- TeS3 (Im-3m), I-on-Te substitution (I(Te)), 1 in 8: rSCAN (remark: doubtful: it includes the strain energy of another functional's geometry) energy of substitution 0.50 eV
- BaLaCuBO5 (P4bm), Ag-on-Cu substitution (Ag(Cu)), 1 in 4: GGA-PBEsol energy of substitution 1.26 eV
- HfTaSe4 (P-3m1), P-on-Se substitution (P(Se)) (next to 3 Hf), 1 in 16: rev-vdW-DF2 energy of substitution 1.50 eV
- InAl3C3 (P-6m2), Pb substituting for In, 1 in 4: GGA-PBE energy of substitution 0.71 eV
- zincblende InSb (F-43m), Pb-on-In substitution (Pb(In)), 1 in 16: RPBE (remark: doubtful: it includes the strain energy of another functional's geometry) energy of substitution 0.65 eV
- Ge3C (P3m1), Si-on-Ge substitution (Si(Ge)) (site 6 of 6), 1 in 24: LDA (remark: doubtful: it includes the strain energy of another functional's geometry) energy of substitution -0.14 eV
- HfSeS (P-3m1), I-on-Se substitution (I(Se)) (site 1 of 2), 1 in 16: r²SCAN+D3(BJ) energy of substitution 0.59 eV
- Ga5AlN3P3 (P3m1), C-on-N substitution (C(N)) (next to 3 Al and 1 Ga), 1 in 9: r²SCAN (remark: doubtful) energy of substitution 2.13 eV